DFT results

Within PBEsol+D3(BJ), the (110) surface of orthorhombic tridymite (SiO<sub>2</sub>) (C222<sub>1</sub>, #20) (d<sub>slab</sub> = 13.1 Å) is found to have an E<sub>vac</sub> − E<sub>CBM</sub> of 4.8 eV. Experiment gives SiO2 (amorphous) an electron affinity of 0.9 eV (300 K, approximate).